Computed values

Crystal  Symmetry  Case  experiment  Method  Remark  Result
ZrVC2  No. 123  -  -  MACE-MPA-0 (machine-learned potential)  -  volume 11.1 Å³ per atom
Sr2TiSnO6  P4/mmm  -  -  GGA-PBEsol  -  volume 12.6 Å³ per atom
ZnGeN2  P3m1  +0.8% biaxial strain in the (10-10) plane  -  GGA-PBE  -  lattice constant c 5.402 Å; density 5.690 g/cm³; mean distance to the nearest neighbour 1.896 Å; shortest distance from Zn to its first shell of neighbours 1.991 Å; longest distance from Zn to its first shell of neighbours 2.139 Å; strain normal to the (10-10) plane -0.565 %
ZrTaTi2Si4  No. 65  [100] axis strained uniaxially by -0.5%  -  GGA-PBEsol  -  volume 15.4 Å³ per atom
AuInSe2  No. 156  -  -  GGA-PBE  -  density of states within about 0.2 eV of the Fermi level 0.191 states/eV per atom; mean Fermi velocity 3.781 10⁵ m/s
PbRuO3  No. 140  -  -  GGA-PBEsol  -  density of states within about 0.2 eV of the Fermi level 0.630 states/eV per atom; spin polarisation near the Fermi level -34.12 %; largest spin moment on one atom 0.895 μB
ordered SnSe0.875Te0.125  No. 12  -  -  GGA-PBEsol  -  volume 26.8 Å³ per atom
SnGe2O6  No. 21  under 4 GPa  -  GGA-PBE  -  calculated band gap 2.62 eV
ordered Sr0.5Ca0.5NbO3  No. 123  -  -  MACE-MPA-0 (machine-learned potential)  -  volume 13.4 Å³ per atom
Li2MnV3O8  No. 186  under +1.5% shear between [1-100] and [0001]  -  SCAN  -  net moment 0.57 μB per atom
CaMnO3  P63/mmc  -  CaMnO3 (perovskite, Pnma): ordered moment = 2.6 μB (for Mn, neutron diffraction)  r²SCAN  not the ground state  largest spin moment on one atom 2.751 μB
NiAgCu4  No. 166  -  -  MACE-MPA-0 (machine-learned potential)  without LO-TO splitting  top optical phonon 251 cm⁻¹